{"compound": "C7H6ClN3O4S2", "space_group": "P1", "system": "+1.5% biaxial strain in the (001) plane, other dimensions held", "method": "HSE06+D3", "mean distance to the nearest neighbour [Å]": 1.246, "shortest distance from O to its first shell of neighbours [Å]": 1.421, "longest distance from O to its first shell of neighbours [Å]": 1.427}
{"compound": "orthorhombic GaAl₂N₃", "space_group": "Amm2, orthorhombic", "method": "DFT-r2SCAN", "mean electron mass [m_e]": 0.27}
{"compound": "trigonal AlIn₂N₂P", "space_group": "P3m1, trigonal", "method": "MACE-MPA-0 (machine-learned potential)", "shear modulus (Hill average) [GPa]": 31.66, "Young's modulus (Hill average) [GPa]": 85.68, "elastic constant C11 [GPa]": 130.3, "elastic constant C12 [GPa]": 60.40, "elastic constant C13 [GPa]": 76.39, "elastic constant C33 [GPa]": 226.1}
{"compound": "rhombohedral KRuBi₂O₆", "space_group": "R3, rhombohedral", "method": "DFT-PBEsol", "lattice constant a [Å]": 5.766, "lattice constant c [Å]": 15.64, "density [g/cm³]": 7.235, "mean distance to the nearest neighbour [Å]": 2.083, "shortest distance from Bi to its first shell of neighbours [Å]": 2.226, "longest distance from Bi to its first shell of neighbours [Å]": 2.440}
{"compound": "rhombohedral Sc₄PtAg₂Ga", "space_group": "R3̄m, rhombohedral", "method": "DFT-r2SCAN", "density [g/cm³]": 7.221, "mean distance to the nearest neighbour [Å]": 2.861, "lattice constant a [Å]": 4.756, "lattice constant c [Å]": 23.25, "mean distance from the Ag site to its 14 nearest neighbours [Å]": 3.106}
{"compound": "tetragonal Rh₅Ni", "space_group": "P4/mmm, tetragonal", "method": "PET-OMat-S (machine-learned potential)", "energy of formation [eV/atom]": 0.0}
{"compound": "monoclinic C₄H₃BrN₂", "space_group": "P2₁/c, monoclinic", "method": "DFT (LDA)", "hole mass (harmonic mean over directions) [m_e]": 1.698}
{"compound": "monoclinic C₇H₃IN₄", "space_group": "P2₁, monoclinic", "system": "P = 1.5 GPa", "method": "HISS", "calculated smallest direct gap [eV]": 3.843, "hole mass (harmonic mean over directions) [m_e]": 1.361}